DFT results

Al on Si's site near the interface of SiO2 on the polar faces of 4H-SiC, 1.3 Å into the amorphous SiO2 from interface 2, the C face, (000-1), of 4H-SiC against SiO2, at a site bonded to 1 C + 3 O by TASK (remark: one site in one model; shallow levels aren't counted) => stable charge with the Fermi level at the VBM of 4H-SiC 0.00 e, stable charge with the Fermi level at the CBM of 4H-SiC -1 e